Computed values

A random mixed crystal of Ca₃Ge₀.₃₈₁Sn₀.₆₁₉O (Pm3̄m) was studied in r2SCAN, where its mean nearest-neighbour Ca–Ge distance equals 3.35 Å and its mean nearest-neighbour Ca–Sn distance equals 3.39 Å. The (0001) face of Sn₆Nb₆Y (P6/mmm) (terminated by half a plane of Sn, with Sn beneath) was studied in r2SCAN, where its surface formation energy equals 1.46 J/m².